First-principles data

antipolar orthorhombic (Pbca) ZrO2 with Be on 6.25% of the cation sites and compensating vacancies on 3.12% of the O sites, stress-free, one quasi-random Zr30Be2O62 cell / HSE06 on r2SCAN+rVV10 geometries (remark: not checked against measurements) / relative energy with respect to the ferroelectric Pca2_1 phase: 4.7 meV per formula unit
gas-phase dissociative ionization e⁻ + WF6(SMe2) → WF5(SMe2) + F⁺ + 2 e⁻ / r2SCAN-D4//ωB97X-D3(BJ) (remark: not checked against measurements) / 0 K thermochemical threshold energy: 21.82 eV
amorphous In-Ga-Zn oxide (In:Ga:Zn = 5:1:6), O vacancy (charge +1; the missing O was bonded to 3 In and 1 Zn; nearest metals Zn at 1.8 Å, In at 2.3 Å, In at 2.5 Å, In at 2.8 Å and In at 2.9 Å) / hybrid DFT (HSE06) (remark: not checked against measurements; a learned potential made the glass; it may ionize in a larger cell) / excess energy over the mean of the next higher and next lower charge states (positive means never the ground state): 0.96 eV
[Ru(OH)(H2O)5]²⁺(aq) ⇌ [Ru(OH)2(H2O)4]⁺(aq) + H⁺(aq) / ωB97M-V/SMD//B3LYP-D4 with 12 explicit outer waters (remark: this method missed its lab check; the method's mean absolute error on like measurements is 1.6 log units) / pKa (25 °C): 3.8 / ΔG° of reaction at 25 °C: 21.7 kJ/mol